compound	symmetry	case	functional	calculated band gap [eV]
C₃H₂₀N₄O₁₀	#42	at p = 1 GPa	vdW-DF3-opt2	4.80
Ti₂Ir	#140	with the lattice vectors of Zr₂Ir	vdW-DF2	0.00